Calculated properties

Q: What does ωB97M-V//ωB97X-D3(BJ) give for the gas-phase dissociative electron attachment e⁻ + HfCl4(NCMe) → HfCl3(NCMe)⁻ + Cl (NCMe: acetonitrile) (remark: not checked against measurements)?
A: The thermodynamic threshold energy at 0 K is 1.90 eV.

Task: estimate the PBE0-D3(BJ)//ωB97X-D3(BJ) result for the gas-phase dissociative electron attachment e⁻ + Ru(CO)2(tBu-dad) → Ru(CO)2⁻ + tBu-dad (tBu-dad: 1,4-di-tert-butyl-1,4-diazabutadiene) (remark: not checked against measurements; a ground state's spin is unsure).
Answer: thermodynamic threshold energy at 0 K 1.59 eV

Task: estimate the B2GP-PLYP-D3(BJ)//ωB97X-D3(BJ) result for the electron-attachment-induced cleavage of vapor-phase AsH2(NiPr2) into neutral AsH(NiPr2) and the atomic hydrogen anion (remark: not checked against measurements).
Answer: thermodynamic threshold energy at 0 K 2.15 eV

Task: estimate the B2GP-PLYP-D3(BJ)//ωB97X-D3(BJ) result for the gas-phase dissociative electron attachment e⁻ + NbCl4(OiPr) → NbCl3(OiPr)⁻ + Cl (remark: not checked against measurements).
Answer: thermodynamic threshold energy at 0 K 1.65 eV

Q: What does CCSD(T)//ωB97X-D3(BJ) give for the gas-phase dissociative ionization e⁻ + SiCpCl3 → SiCl3 + Cp⁺ + 2 e⁻ (remark: not checked against measurements)?
A: The thermodynamic threshold energy at 0 K is 11.69 eV.

Q: What does r²SCAN-D4//ωB97X-D3(BJ) give for NCO⁻ formation from La(NCO)3 by gas-phase DEA with loss of neutral La(NCO)2 (remark: not checked against measurements)?
A: The thermodynamic threshold energy at 0 K is 1.71 eV.

Task: estimate the B2GP-PLYP-D3(BJ)//ωB97X-D3(BJ) result for the gas-phase ion-pair formation e⁻ + TeCl(OSiMe3) → TeCl⁻ + OSiMe3⁺ (rearranged) + e⁻ (remark: not checked against measurements).
Answer: thermodynamic threshold energy at 0 K 6.56 eV

Q: What does r²SCAN-D4//ωB97X-D3(BJ) give for the gas-phase dissociative electron attachment e⁻ + LaCp2H → LaCp2 + H⁻ (remark: not checked against measurements)?
A: The thermodynamic threshold energy at 0 K is 2.08 eV.

Task: estimate the ωB97M-V//ωB97X-D3(BJ) result for the gas-phase dissociative electron attachment e⁻ + Cu(thd)2 → Cu(thd) + thd⁻ (thd: 2,2,6,6-tetramethyl-3,5-heptanedionato) (remark: not checked against measurements).
Answer: thermodynamic threshold energy at 0 K 0.43 eV

Q: What does B2GP-PLYP-D3(BJ)//ωB97X-D3(BJ) give for the gas-phase dissociative electron attachment e⁻ + La(NH2)(NEtMe)2 → La(NEtMe)2⁻ + NH2 (remark: not checked against measurements)?
A: The thermodynamic threshold energy at 0 K is 3.44 eV.

Task: estimate the r²SCAN-D4//ωB97X-D3(BJ) result for the gas-phase ion-pair formation e⁻ + VCp(OH) → V(OH)⁺ + Cp⁻ + e⁻ (remark: not checked against measurements).
Answer: thermodynamic threshold energy at 0 K 9.71 eV

Q: What does B2GP-PLYP-D3(BJ)//ωB97X-D3(BJ) give for the gas-phase dissociative electron attachment e⁻ + BCl2(hmds) → BCl2 + hmds⁻ (hmds: bis(trimethylsilyl)amido) (remark: not checked against measurements)?
A: The thermodynamic threshold energy at 0 K is 3.04 eV.

Task: estimate the CCSD(T)//ωB97X-D3(BJ) result for the gas-phase ion-pair formation e⁻ + SnH3(NHtBu) → SnH3⁻ + NHtBu⁺ (rearranged) + e⁻ (remark: not checked against measurements).
Answer: thermodynamic threshold energy at 0 K 6.11 eV

Task: estimate the ωB97M-V//ωB97X-D3(BJ) result for the gas-phase dissociative ionization e⁻ + ScH(tBu)2 → ScH(tBu) + tBu⁺ + 2 e⁻ (remark: not checked against measurements).
Answer: thermodynamic threshold energy at 0 K 9.21 eV

Task: estimate the PBE0-D3(BJ)//ωB97X-D3(BJ) result for the gas-phase dissociative electron attachment e⁻ + Zr(OMe)3(OSiMe3) → Zr(OMe)2(OSiMe3)⁻ + OCH3 (remark: not checked against measurements).
Answer: thermodynamic threshold energy at 0 K 4.40 eV

Q: What does B2GP-PLYP-D3(BJ)//ωB97X-D3(BJ) give for the gas-phase ion-pair formation e⁻ + Te(tBu)Cl → Te(tBu)⁺ + Cl⁻ + e⁻ (remark: not checked against measurements)?
A: The thermodynamic threshold energy at 0 K is 7.07 eV.